[PET-OMat-S (machine-learned potential)] Y3Rh9Sn3Si2 in P-62m, Lu substituting for Y, 1 in 6: substitution energy = -0.08 eV
[r2SCAN-L] NbWS4 in R3m, no. 160, As_S (site 3 of 8), 1 out of 24 (remark: doubtful: it includes the strain energy of another functional's geometry): substitution energy = 2.26 eV
[DFT-PBEsol] B5N4P in Imm2, no. 44, Si_N (site 2 of 2), 1 out of 20: substitution energy = 7.37 eV
[SevenNet-l3i5 (machine-learned potential)] Mg2Ir5AlB2 in P4/mbm, Fe substituting for Ir (4-fold site), 1 in 20: substitution energy = 0.48 eV
[PET-OMat-S (machine-learned potential)] Zr3VN4 in R-3m, no. 166, Bi_V, 1 out of 4: substitution energy = 5.88 eV
[DFT-r2SCAN] Nb3Al5 in P4/mmm, Ga substituting for Al (next to 6 Al and 6 Nb), 1 in 20: substitution energy = 0.15 eV
[DFT-HSE06] SrTa4O11 in P6322, no. 182, Ge_O (site 3 of 3), 1 out of 22: substitution energy = 8.22 eV
[DFT-r2SCAN] CuZnF5 in C2/c, no. 15, O_F (site 1 of 3), 1 out of 20 (remark: not the ground state; doubtful: the cell isn't fully relaxed): substitution energy = 2.71 eV
[r2SCAN+rVV10] kotoite-type Mn3B2O6, As_O (site 2 of 2), 1 out of 24 (remark: not the ground state; doubtful: it includes the strain energy of another functional's geometry): substitution energy = 6.18 eV
[DFT-PBEsol] Cu3Au-type TiPt3, Sc_Pt, 1 out of 24: substitution energy = 0.08 eV
[DFT-r2SCAN] Ga2Al2NP3 in Pm, O substituting for N (next to 2 Al and 2 Ga), 1 in 4: substitution energy = -1.67 eV
[MS0] CsRbAg2HfSe4 in P2, no. 3, Bi_Hf, 1 out of 4 (remark: doubtful: it includes the strain energy of another functional's geometry): substitution energy = 5.04 eV